## Ba3NbTi2O9 [P-3m1], neutral barium-site vacancy (site 2 of 2), 30-atom cell, from the pure elements
PBEsol results
formation energy: 4.4 eV

## Sr6Ag6Zn15Ga [P1]
PBEsol results
DOS within ~0.4 eV of EF: 0.452 states/eV per atom

## MnNi3Te4 [P-43m]
PBEsol results
remark: not the ground state; doubtful: the run may have ended in a false, metastable or unconverged electronic or spin state
magnetic moment per atom: 0.3 μ_B/atom

## (010)-oriented La6PSb5 surface [C2/m], 13.5 Å film
PBEsol results
work function: 3.7 eV

## beta′-MoO3 [P21/c], Mn substituting for Mo (4-fold site), 1 in 8
SCAN+rVV10 results
remark: doubtful: it includes the strain energy of another functional's geometry
substitution energy: 4.7 eV

## ilmenite-type ZnTiO3 [R-3]
PBEsol results
unit-cell edge length a: 5.068 Å
cell parameter along the c axis: 13.84 Å
observed: a = 5.077, c = 13.92 Å (ecandrewsite (ilmenite type), powder)

## (110)-oriented Sc5SiS4 surface [I4/m], 11.6 Å film
r2SCAN results
mean nearest-neighbour distance: 2.544 Å
geometric slab thickness excluding atomic radii: 10.84 Å
minimum atomic pair distance r_min: 2.423 Å

## LaCu3O4 [Pm-3n], silver dopant on a copper site, 1 in 12
PBEsol results
substitution energy: 0.5 eV

## Na3InP2O8 [C2/m], neutral oxygen-site vacancy (site 1 of 3), 42-atom cell, from the pure elements
r2SCAN+D3(BJ) results
remark: doubtful: it includes the strain energy of another functional's geometry
formation energy: 4.9 eV

## (100)-oriented wurtzite-derived Mg2SbN3 surface, 5.1 Å film
r2SCAN results
valence band maximum below the vacuum level: 4.8 eV

## TiNiSnS3 [P2_1/m]
PET-OMat-S (machine-learned potential) results
remark: doubtful: it includes the strain energy of another functional's geometry
ΔHf: -0.8 eV per atom

## TaNb2WCo8 [P3m1], neutral niobium-site vacancy (next to 12 Co, 1 Nb and 3 Ta), 36-atom cell, from the pure elements
AM05 results
remark: doubtful: it includes the strain energy of another functional's geometry
formation energy: 3.3 eV

## (11-20)-oriented RuTlF6 surface [R-3m], 7.7 Å film
optPBE-vdW results
largest single-site spin moment (m_max): 2.065 μB

## Mg2AgInS4 [Cm], (010) surface, 8.1 Å film
PBEsol results
valence band maximum below the vacuum level: 5.7 eV

## In7GaAs4Sb4 [Pm], germanium dopant on an arsenic site (site 1 of 4), 1 in 8
r2SCAN+SOC results
remark: doubtful: it includes the strain energy of another functional's geometry
substitution energy: 0.9 eV

## Co4PdNi [Amm2]
EAM (force field) results
polycrystalline shear modulus in the Voigt-Reuss-Hill approximation: 56.35 GPa
Young's modulus (Voigt–Reuss–Hill average): 152.7 GPa
ν (Hill average): 0.354
polycrystalline longitudinal elastic wave velocity vl: 5.161 km/s
transverse sound velocity vt of the polycrystalline aggregate: 2.450 km/s
Debye temperature ΘD from the average sound velocity: 360.3 K

## wolframite-type ScTaO4, hafnium dopant on a scandium site, 1 in 4
PBEsol results
substitution energy: 1.7 eV

## Hf2Zr2Zn2In5 [Pm]
r2SCAN results
crystallographic density Dx: 9.116 g cm⁻³
mean nearest-neighbour distance: 2.803 Å
unit-cell edge length a: 7.501 Å
b-axis length: 3.180 Å
cell parameter along the c axis: 9.535 Å
∠(a, c) of the conventional cell: 94.81 deg

## (100)-oriented Mn3Pd7 surface [C2/m], 20.3 Å film
PBEsol results
remark: not the ground state
DOS within ~0.2 eV of EF: 0.805 states/eV per atom
spin polarisation near the Fermi level: 2.23 %
largest single-site spin moment (m_max): 4.133 μB

## (100)-oriented ZrTa2N surface [P4/nmm], 8.2 Å film
HSE06 results
calculated E_gap: 0.0 eV

## Ba11CaSi24 [R-3m]
LDA results
DOS within ~0.4 eV of EF: 0.542 states/eV per atom

## Ru5PdGa5Pb [P1], far pair
OFR2 results
DOS within ~0.4 eV of EF: 0.523 states/eV per atom

## ScSbSe3 [P2_1/m], nanosheet, 2 layers
HSE06+D3 results
calculated E_gap: 1.2 eV

## (11-20)-oriented In2Ga3AsSb4 surface [R3m], 6.6 Å film
HSEsol results
calculated min. direct gap: 0.940 eV

## AuCu3Al2 [I41/amd], (001) surface, 17.2 Å film
r2SCAN+rVV10 results
DOS within ~0.2 eV of EF: 0.279 states/eV per atom

## Co6Ga5Al [Cmmm]
PET-OMat-S (machine-learned potential) results
V/N: 12 Å³ per atom

## CrIn2SbO8 [Cmmm], sulfur dopant on an oxygen site (next to 1 Cr), 1 in 16
HSE06 results
remark: doubtful: the cells may differ in a second way, such as a distortion that only some of them made, so their differences needn't come from the stated change
calculated largest spacing between adjacent energy levels near the Fermi level: 1.489 eV
calculated gap between the highest occupied and lowest unoccupied levels: 1.489 eV

## Cr3Si-type Mo3Al, iron dopant on a molybdenum site, 16.7% Fe
vdW-DF3-opt1 results
DOS within ~0.4 eV of EF: 0.659 states/eV per atom

## Ta6CoSn2 [P31m], lead dopant on a tin site, 1 in 6
PBEsol results
substitution energy: 1.2 eV

## (11-20)-oriented TiNbAlN surface [P-6m2], 7.5 Å film
PBEsol results
surface energy γ: 2.5 J/m2

## WMo3STe7 [P1], bismuth dopant on a tellurium site (site 7 of 7), 1 in 28
DD-r2SCANH results
calculated largest spacing between adjacent energy levels near the Fermi level: 0.570 eV
calculated gap between the highest occupied and lowest unoccupied levels: 0.337 eV
net spin magnetic moment per cell: 1 μB
largest single-site spin moment (m_max): 0.478 μB

## MgRh2Si [Fm-3m], neutral magnesium-site vacancy, 32-atom cell, from the pure elements
AM05 results
remark: doubtful: it includes the strain energy of another functional's geometry
formation energy: 1.0 eV